Simulation summary

compound & space group & system & theory & remark & result & measured \\
\hline
WHfS2Se2 & No. 156 & - & PBE+D3(BJ) & - & N(E) within ~0.2 eV of EF 0.168 states/eV per atom & - \\
ReNbTe4 & P3m1 & - & rev-vdW-DF2 & - & N(E) within ~0.2 eV of EF 0.738 states/eV per atom; spin polarization near EF 29.85 %; largest on-site spin moment 0.797 μB & - \\
Nb & - & - & revPBE & - & N(E) within ~0.2 eV of EF 1.535 states/eV per atom; mean Fermi velocity ⟨vF⟩ 5.542 10⁵ m/s & - \\
HgCdOSe & P3m1 & on the lattice of HgZnOSe & GGA-PBE & - & N(E) within ~0.2 eV of EF 0.260 states/eV per atom; mean Fermi velocity ⟨vF⟩ 2.652 10⁵ m/s & - \\
CdCu & No. 38 & in the AuCu lattice & GGA-PBE & - & N(E) within ~0.2 eV of EF 0.308 states/eV per atom; mean Fermi velocity ⟨vF⟩ 12.34 10⁵ m/s & - \\
InGaAsSb & No. 156 & (0001) plane strained biaxially by -1.2% & PBE+D3 & - & N(E) within ~0.2 eV of EF 0.125 states/eV per atom & - \\
MnN & No. 225 & - & GGA-PBE & - & N(E) within ~0.2 eV of EF 0.610 states/eV per atom; mean Fermi velocity ⟨vF⟩ 5.079 10⁵ m/s; spin polarization near EF -17.81 %; largest on-site spin moment 2.399 μB & MnN (θ, tetragonally distorted rocksalt, I4/mmm): ordered moment = 3.3 μB (for Mn, 298 K, neutron powder diffraction) \\
L12 ScAl3 & - & - & LDA & - & N(E) within ~0.2 eV of EF 0.300 states/eV per atom; Hill shear modulus 77.68 GPa; Hill-averaged Young's modulus 182.4 GPa; C11 193.1 GPa; C12 43.45 GPa; C44 79.63 GPa & shear modulus = 68 GPa (L1_2, 298 K), Young's modulus = 166 GPa (L1_2, 298 K) \\
LaB2C2 & P4/mbm & +1% uniaxial strain along [110] & GGA-PBEsol & - & N(E) within ~0.2 eV of EF 0.195 states/eV per atom; strain energy Es 1.369 meV atom⁻¹; axial stress under uniaxial loading (tensile positive) 4.160 GPa & - \\
FeBr2 & No. 136 & - & vdW-DF-C09 & not the ground state & N(E) within ~0.2 eV of EF 1.238 states/eV per atom; spin polarization near EF -99.27 %; largest on-site spin moment 3.463 μB & FeBr2 (CdI2 type, P-3m1): ordered moment = 4.4 μB (for Fe, extrapolated to 0 K) \\
Eu3PBi & No. 187 & - & r²SCAN & - & N(E) within ~0.2 eV of EF 0.555 states/eV per atom; spin polarization near EF 97.09 %; largest on-site spin moment 6.823 μB & - \\
AgCu5Sn2 & No. 6 & (010) plane strained biaxially by -2% & optB88-vdW & doubtful & N(E) within ~0.2 eV of EF 0.265 states/eV per atom & - \\
hcp Cd & - & - & AM05 & - & N(E) within ~0.2 eV of EF 0.224 states/eV per atom; mean Fermi velocity ⟨vF⟩ 14.10 10⁵ m/s & - \\
VReS2Te2 & No. 187 & - & GGA-PBE & - & N(E) within ~0.2 eV of EF 0.526 states/eV per atom & - \\
ReZn & No. 221 & in the MnZn lattice & PW91 & - & N(E) within ~0.2 eV of EF 0.778 states/eV per atom; mean Fermi velocity ⟨vF⟩ 6.026 10⁵ m/s & - \\
Sr2TiMoTe6 & No. 164 & - & r²SCAN & - & N(E) within ~0.2 eV of EF 0.644 states/eV per atom & - \\